Computed values

Calculations on Au4In3Sb2Sn3 in No. 160 ((0001) biaxial strain, ε = -0.5%) with DFT-HSE06 yield a calculated band gap of 0.00 eV.

Calculations on ZnSiSb2 in Pna21 with PBE0 yield a calculated band gap of 1.66 eV.

Calculations on AuH6LiRb2 in No. 139 (uniaxial strain ∥ [100]: -0.5%) with PBEsol+D3 yield a calculated band gap of 2.49 eV.

With evGW0@PBEsol, we obtain for AuCl3 in P21/c (at 2 GPa) (remark: doubtful: the result may have an error that comes from the set-up or the analysis) a calculated band gap of 2.79 eV.

Calculations on Fr3CuAg2As2 in C2/m with DFT-r2SCAN yield a calculated band gap of 1.47 eV.

With r²SCAN+D3(BJ), we obtain for C40 Si2Ti in No. 180 ((10-10) biaxial strain, ε = -1%) a calculated band gap of 0.00 eV. Experiment gives unstrained Si2Ti (ε) a band gap of 0 eV (metallic, no gap).

With HISS, we obtain for Nb4W2RhCu in R-3m a calculated band gap of 0.00 eV.

Calculations on CoFePt5 in No. 160 (uniaxial strain ∥ [0001]: +1.5%) with PBEsol+DMFT yield a calculated band gap of 0.00 eV.

With DFT-r2SCAN, we obtain for CuGaIrZn in No. 119 ((001) biaxial strain, ε = +1.2%) a calculated band gap of 0.00 eV.

With DD-r²SCANH, we obtain for CSe2 in Cmce a calculated band gap of 3.32 eV.

Calculations on Si5C3 in P-4m2 (at 1.5 GPa) with DFT (LDA) yield a calculated band gap of 0.00 eV.

With DFT-HSE06, we obtain for ordered HfGe0.75Sn0.25 in No. 35 a calculated band gap of 0.00 eV.